Calculated properties

Formula  Symmetry  Case  Functional  Remark  Result  measured
single Si vacancy at the Si-terminated (010) surface of C49 TiSi2  -  ideal bulk truncation, energetically most favorable termination  r2SCAN + transition-state theory with r2SCAN vibrations  this method missed its lab check on pure metals' adatoms; this ideal face wouldn't be stable in equilibrium  decimal logarithm of the defect diffusivity in cm²/s for surface migration along [100] at 300 °C -7.0; log10 of the surface mass-transport diffusivity δD (cm³/s) at 100 °C along [100], stoichiometric crystal -23.3; log10 of the surface mass-transport diffusivity δD (cm³/s) at 300 °C along [100], stoichiometric crystal -19.3; log10 of the surface mass-transport diffusivity δD (cm³/s) at 400 °C along [100], stoichiometric crystal -18.2  -
In2O3 (Ia-3) with Sn on 3.12% of the In sites (9.5×10²⁰ cm⁻³)  -  periodic array of neutral dopants, site beside 6 O, at the undoped r2SCAN lattice, site symmetry -3, no spin-orbit coupling  HSE06 on r2SCAN geometries  this method missed its lab check; another form is close in energy, and other methods may prefer it  Burstein–Moss shift ΔEBM (undoped host, rigid bands, same electron concentration) 1.213 eV; electron effective mass from the plasma frequency (undoped host, rigid bands, same n) 0.375 m₀; unscreened plasma frequency ħω_p (rigid-band model of the undoped host, same electron density) 1.87 eV  -
the aqueous oxidation of the Si-Si bond of SiH2(OH)-Si(SiH3)2GeH3 (a cluster model of SiGe) by peracetic acid  -  3 further explicit waters, etchant at 1 mol/L, an alternative to the lowest path found, one-step oxidation  LC-ωPBE-D3(BJ)/SMD//B3LYP-D4  this method missed its lab check  Gibbs energy of activation at 25 °C taken as the largest increase from the reactants or any preceding minimum 108.0 kJ/mol  -
t-BaTiO3(001) (space group P4mm) between TiC(001) electrodes in short circuit  -  16 cation planes thick, ending in TiO2 below and BaO above, rock-salt TiC strained to fit the film, abrupt single-domain model, polarized toward the top interface  PBEsol on r2SCAN+rVV10 geometries  the same calculation in HSE06 missed its lab check; the electrode is strained by up to 8.2%; a band edge may be pinned at the Fermi level  electron barrier height for polarization directed away from the interface 0.64 eV; electron injection barrier at the electrode to which the polarization points 0.21 eV; Φp (P pointing away from the interface) 1.17 eV; hole SBH at the interface on the head side of the polarization vector 1.61 eV  -
Ta3/MoS2 monolayer, freestanding, with 1 in 16 top S atoms vacant  -  minimum-energy piled-up or vertical arrangement  r2SCAN+rVV10  -  shortest Ta-Ta distance in the cluster 2.32 Å; closest contact with a surface S atom 2.39 Å; cluster net charge from Bader analysis 1.51 e; cluster net spin magnetic moment from Hirshfeld analysis 0.9 Bohr magnetons; cluster/support interaction energy with the isolated cluster kept at its adsorbed geometry (positive for attraction) 7.77 eV  -
fluorinated monoclinic HfO2(-111), with 18.3 F per nm²  -  reaction Hf(acac)* + 3 F* → Hf vacancy + HfF3(acac)(g) at a top Hf atom (originally bonded to already come out onto the surface, 6.3 Å from its site, and has 6 F), in a rebuilt form of the surface, 1.31 nm² cell  rev-vdW-DF2//r2SCAN+rVV10  not checked against measurements; the surface has many rebuilt forms, and lower ones may exist; the surface is metastable, as it has a lower form  desorption energy of the etching product 2.82 eV  -
low-density amorphous structure of InGaZnO4 at 4.75 grams per cubic centimetre  -  O atom (neighbours Ga at 1.88 Å (which has 4 O), In at 2.07 Å (5 O), Ga at 2.14 Å (5 O), In at 2.42 Å (4 O); 3.25 Å from the defect) at an O vacancy (charge +1; the missing O was bonded to 1 In, 1 Ga and 1 Zn; nearest metals Zn at 1.9 Å, In at 2.1 Å, Ga at 2.1 Å, Ga at 3.1 Å and Zn at 3.7 Å)  LAK on r2SCAN geometries  not checked against measurements; a learned potential made the glass; this form is never the stable one in HSE06  ¹⁷O isotropic hfcc -41.2 MHz; principal ¹⁷O HFCC (smallest in magnitude) -33.6 MHz; ¹⁷O hyperfine coupling Ayy (intermediate-magnitude principal value) -33.8 MHz; principal ¹⁷O hyperfine coupling constant of largest magnitude -56.1 MHz  -
gaseous SnF2Br2⁺  -  doublet, cation of: dibromodifluorotin  ωB97X-D3(BJ)  -  tin–fluorine distance (centre to ligand) 1.857 Å; tin–bromine distance (centre to ligand) 2.462 Å; Br–Sn–Br angle 75 °; Br-Sn-F bond angle 116 °; F–Sn–F angle 113 °  -
(10-11) Ru surface  P63/mmc, no. 194  unreconstructed, terrace cut so that the smaller interplanar distance is outermost  r2SCAN+rVV10 on rescaled PBEsol geometries  not checked against measurements  work function φ 5.0 eV  Ru (hexagonal close packed, P63/mmc): work function 4.71 eV
CuAu-I ordered InGaAs2  -  Cu dopant on a Ga site (Cu(Ga)), atomically ordered alloy, global-minimum geometry for each charge state q  DD-r2SCAN  not checked against measurements  lowest eigenvalue of the elastic dipole tensor in charge state -2, with the Fermi level at the VBM (positive for lattice expansion) -3.3 eV; median eigenvalue of Pij for q = -2 and EF = Ev (positive = lattice expansion) -3.3 eV; largest principal value of the elastic dipole tensor in charge state -2 with the Fermi level at the VBM (positive for lattice expansion) 1.4 eV  -
wurtzite AlN with Gd on 8.33% of the cation sites  -  (0001) film at 0% biaxial strain, one quasi-random Al44Gd4N48 cell, single domain  PBEsol  not checked against measurements  elastic modulus C11 331 GPa; elastic modulus C12 135 GPa; elastic modulus C13 114 GPa; elastic modulus C33 307 GPa; elastic modulus C44 98 GPa  -
exchange reaction Ni(CH2CHCH2)2(g) + Zn(C2H5)2(g) → Ni(CH2CHCH2)(C2H5)(g) + Zn(CH2CHCH2)(C2H5)(g)  -  -  ωB97M-V//ωB97X-D3(BJ)  not checked against measurements; the saddle lies below the separated products  Δ‡H at 298 K (singlet PES, referenced to separated reactants) 12.1 kJ/mol  -
H interstitial in amorphous Ga-Zn-O (Ga:Zn = 1:1)  -  -  HISS  a learned potential made the glass; the activation energy is too high, to judge by measurements  std. dev. over samples of the long-range hopping barrier from the deepest site, charge +1 0.14 eV  -
non-crystalline Al2O3 with 7.2 surface OH groups per square nanometer  -  reaction CHO2* + H* → H2 + CO2* at a full inhibitor layer of HCOOH (bound by HCOOH + OH* → CHO2* + H2O; 4.5 per nm²), slab cell with a surface area of 1.11 nm²  ωB97M-V//r2SCAN+rVV10  r2SCAN+rVV10 missed its lab check on layers' densities and losses; one patch of a glass that a learned potential made; the initial surface has a lower form; the slab has a lower form  activation energy (E_act) 2.25 eV  -
aqueous-phase reaction between HOCl and SiH(SiH3)3 forming HCl and Si(OH)(SiH3)3  -  undissociated solutes at 1 mol L⁻¹ in pure water, no explicit solvent molecules  DLPNO-CCSD(T)/CBS//B3LYP-D4 plus ωB97M-V/SMD solvation  checked against only a few measurements  free-energy change ΔG from reactants to products at 25 °C -311.2 kJ/mol  -
co-substituted antipolar Pbca-Hf0.5Zr0.5O2 with Gd at a cation fraction of 6.25% and F at an anion fraction of 3.12%  -  stress-free, Hf15Zr15Gd2O62F2 SQS supercell, one configuration  r2SCAN  not checked against measurements  shortest axis of the pseudocubic unit cell 5.050 Å; bpc (apc ≤ bpc ≤ cpc) 5.111 Å; max(apc, bpc, cpc) 5.272 Å  -
methylated amorphous SiO2 with 2.8 Si-CH3/nm² and 1.4 OH/nm² (model of SiOCH)  -  reaction O-H* + Ru(EtCp)2 → O-Ru(EtCp)* + EtCpH (Ru(EtCp)2 = bis(ethylcyclopentadienyl)ruthenium) at a full inhibitor layer of acetic acid (bound by AcOH + OH* → C2H3O2* + H2O; 0.7 per nm²), A = 1.45 nm², P = 10 Pa  transition-state theory on ωB97M-V//r2SCAN+rVV10  not checked against measurements; one patch of a glass that a learned potential made; the slab may have a lower form; with estimated vibrations  log10(r_net / s⁻¹) per site at 150 °C, competing reactions neglected -25.1; log10(r_net / s⁻¹) per site at 250 °C, competing reactions neglected -19.8; log10(r_net / s⁻¹) per site at 350 °C, competing reactions neglected -16.7  -
amorphous In-Ga-Zn oxide (In:Ga:Zn = 5:1:6)  -  O atom (neighbours Zn at 2.12 Å (which has 4 O), In at 2.13 Å (5 O), In at 2.16 Å (5 O), Zn at 2.17 Å (5 O); 2.27 Å from the defect) at an O vacancy (charge +2; the missing O was bonded to 1 In and 3 Zn; nearest metals Zn at 2.0 Å, In at 2.3 Å, Zn at 2.4 Å, Zn at 2.5 Å and In at 3.6 Å)  r2SCAN with half a core hole  such values missed their lab check; a learned potential made the glass  change in oxygen K-edge X-ray absorption onset energy from that of the same atom without the defect -0.38 eV; shift of the intensity-weighted mean energy of the O K-edge absorption vs. the same atom with the defect absent -0.19 eV  -
(CH3)2NNH2 + O → CH3N(CH2)NH2 + OH reaction with all species adsorbed on W(110)  -  -  harmonic transition-state theory on RPBE//rev-vdW-DF2  -  log10 k_fwd (s⁻¹ per site, unit coverages) at 200 °C -2.8; log10 k_fwd (s⁻¹ per site, unit coverages) at 300 °C -0.1; log10 k_fwd (s⁻¹ per site, unit coverages) at 400 °C 1.7; log10 of the reverse reaction rate per site in s⁻¹ at unit coverages and 300 °C 5.1  -
clean Mo(110) surface  -  surface Mo atom (bonded to 10 Mo, and to C of the adsorbate; level with the adsorbate-free surface's top heavy atom; one of 5 alike) beside reacted GaMe3 (split into CH3Ga (on Mo) and 2 × CH3 (on Mo)), adsorbed at a surface density of 0.89 × 10¹⁴ per cm²  PBEsol ΔSCF on r2SCAN+rVV10 geometries  its lab check passed, but had no case like this; other products may be lower  Mo 3d5/2 binding energy (referenced to the Fermi level, calibrated to one measured line) 227.73 eV; molybdenum 3d5/2 core-electron binding energy shift (ΔCEBE) from the same level in the substrate -0.16 eV  -
bixbyite In2O3  Ia-3  N on O's site next to interstitial H, in its lowest form at each charge  HSE06  not checked against measurements  relaxation volume of the defect with charge 0 3.5 Å^3; lower bound over defect orientations of the formation energy change per unit tensile biaxial strain in the (001) plane, defect charge 0 -53 meV/%; upper bound over defect orientations of the formation energy change per unit tensile biaxial strain in the (001) plane, defect charge 0 -19 meV/%; dE_f/dε for uniaxial stress ∥ [110] (ε > 0 in tension, q = 0, min. over orientations) -24 meV/%; strain derivative of the defect formation energy for uniaxial stress along [110] (tensile strain positive), charge state 0, maximum over defect orientations 0 meV/%  -
Si (Fd-3m) with N on 1.85% of the Si sites (9.2×10²⁰ cm⁻³)  -  periodic array of neutral dopants, at the undoped r2SCAN lattice, site symmetry 3m, no spin-orbit coupling  HSE06 on r2SCAN geometries  not checked against measurements; another form is close in energy, and other methods may prefer it  ΔEV on doping (host-core aligned) -0.026 eV; retained spectral weight at the valence band maximum (VBM) 90 %; nitrogen character of the valence band edge 1.9 %; energy of the minority-spin valence band edge relative to the majority-spin edge -0.005 eV; doping-induced conduction band edge shift (aligned at the host cores) 0.009 eV; CBM spectral weight 75 %  -
benzene adsorbed on bare Si(100), with buckled dimers (p(2×2))  -  molecularly adsorbed at 0.85 per nm²  ωB97M-V//r2SCAN+rVV10  the same calculation in r2SCAN+rVV10 missed its lab check  adsorption energy E_ads (negative = exothermic) -1.99 eV  -
RuAl  Pm-3m, no. 221  Si dopant on an Al site (Si(Al))  r2SCAN  -  Bader charge on Si 0.58 e; Si magnetic moment 0.0 Bohr magnetons; trace of the relaxation volume tensor -2.4 Å^3; closest Si-Ru contact 2.53 Å; closest Si-Al contact 3.02 Å  -